Calculated properties

formula & space group & case & theory & remark & theoretical energy gap [eV] & observed \\
\hline
ScGaInBN4 & No. 6 & - & HSE06 & - & 2.5 & - \\
SrZrSe3 & No. 62 & - & HSE06 & - & 0.9 & - \\
Cd4SnTe5 & No. 166 & - & HSE06 & - & 0.0 & - \\
Sn3S3Se2Te & No. 156 & (0001)-plane biaxial strain: +1.6% & BEEF-vdW & - & 0.0 & - \\
W3CrO12 & No. 8 & - & HSE06 & doubtful: the cell's symmetry or starting geometry may have kept it from a lower structure & 2.4 & - \\
C2H6Zn & No. 14 & - & HSE06+D3(BJ) & - & 5.5 & - \\
Ni2CrTaO6 & No. 146 & - & HSE06 & - & 4.0 & - \\
Bi4Ta2O11 & No. 2 & - & M05 & - & 4.9 & - \\
Ir4Zn3Si & No. 139 & - & MS1 & - & 0.0 & - \\
NbPt3 & No. 221 & uniaxial strain ε = -0.75% along [001] & r2SCAN & - & 0.0 & - \\
Na3Cu3As2Se2S6 & No. 1 & constrained to the Na3Cu3P2Se2S6 lattice & B3LYP & - & 2.3 & - \\
Mn2GeCl6 & No. 12 & spin-parallel state & HSE06 & - & 4.6 & - \\
Ag2S3 & No. 166 & 2.5 GPa & HISS & - & 0.0 & - \\
polar orthorhombic HfO2 & No. 29 & uniaxial strain ε = -2.25% along [001] & HLE16 & - & 4.5 & unstrained HfO2 (phase not stated): band gap 5.68 eV \\
Hf2AlN & No. 160 & - & HSE06 & - & 0.0 & - \\
MgSiCl6 & No. 148 & - & HSE06 & - & 4.5 & - \\
SrCaMo2O8 & No. 82 & - & SCAN & - & 3.9 & - \\
FeNO4 & No. 5 & - & HSE06 & - & 3.5 & - \\
MnFe2Ni2Ir7 & Cmm2 & - & HSE06 & - & 0.0 & - \\
Hg3S2Se & No. 160 & - & r2SCAN+SOC & - & 0.0 & - \\
K2TlPO4 & No. 44 & - & HSE06 & - & 5.1 & - \\
Ba2PH & P4/nmm & on the lattice of Ba2AsH & r2SCAN & - & 1.1 & - \\
B5PAs3Sb & R3m & +1% biaxial strain in the (0001) plane & HSE06 & - & 1.2 & - \\
Ti3TaCo4Si4 & Pmm2 & on the lattice of Ti3TaCo4Al4 & HISS & - & 0.0 & - \\
SnGe4S2Te3 & I4mm & - & HSE06 & - & 0.3 & - \\
C14H24Pb2 & No. 12 & - & LDA & - & 4.2 & - \\
Zr2TiS3Se3 & No. 146 & uniaxial strain ε = -0.5% along [11-20] & rev-vdW-DF2 & doubtful: the gap is so narrow that the bands may be crossed or inverted & 0.1 & - \\
VMnFeSn & No. 216 & - & WC & - & 0.0 & - \\
SnB2VO6 & No. 148 & - & HSE06 & - & 1.8 & - \\
In5N2P2Sb & No. 160 & 3 GPa & HSE06 & - & 0.0 & - \\
VCoGe2 & No. 129 & (001)-plane biaxial strain: -0.5% & HSE06 & - & 0.0 & - \\
BaCaTi2O6 & Pmm2 & -1.2% biaxial strain in the (100) plane & PBE0+SOC & - & 4.4 & - \\